Computed values

According to GGA-PBEsol, hexagonal Fe3GaZn2 in P6/mmm (remark: not the ground state) has a bulk elastic modulus of 100 GPa.
According to GGA-PBEsol, Ti5VAu2 in P-4m2 has a bulk elastic modulus of 162 GPa.
At the HSE level, trigonal AuGeP in P3m1 shows a bulk elastic modulus of 102 GPa.
According to GGA-PBEsol, orthorhombic RuPdZnGa in Pmmm has a bulk elastic modulus of 197 GPa.
At the rVV10 level, NbMoS3Se in P3m1 shows a bulk elastic modulus of 54 GPa.
At the GFN1-xTB (tight binding) level, Ga4PAs2Sb in Pmm2 shows a bulk elastic modulus of 59 GPa.
According to PET-OMAD-S (machine-learned potential), rhombohedral CsInBr2 in R-3m has a bulk elastic modulus of 16 GPa.
At the GGA-PBEsol level, orthorhombic Ta5Co in Cmmm shows a bulk elastic modulus of 215 GPa.
According to EAM (force field), Fe5Al2 in R-3m has a bulk elastic modulus of 142 GPa.
At the GGA-PBEsol level, YSi2TaS8 in I-4m2 shows a bulk elastic modulus of 86 GPa.
At the GGA-PBEsol level, cubic NaBaHgSb in F-43m shows a bulk elastic modulus of 29 GPa.
According to SevenNet-0 (machine-learned potential), monoclinic Sr2CdB2O6 in C2/m has a bulk elastic modulus of 84 GPa.
At the GGA-PBEsol level, cubic Sr3MgN in Pm-3m shows a bulk elastic modulus of 36 GPa.
At the GGA-PBEsol level, trigonal MgAgCl3 in P-31m shows a bulk elastic modulus of 24 GPa.
At the Stillinger-Weber (force field) level, trigonal Zn8S3SeTe4 in P3m1 shows a bulk elastic modulus of 91 GPa.
According to GGA-PBEsol, monoclinic Cu2Al2SO3 in Cm has a bulk elastic modulus of 142 GPa.